DFT results

## monoclinic GaAl$_3$PSb$_3$ (No. 6)
PBEsol results
energy of mixing ΔE$_{mix}$ (reference states: Ga$_4$PSb$_3$ and Al$_4$PSb$_3$, both in space group R3m): 15.20 meV atom⁻¹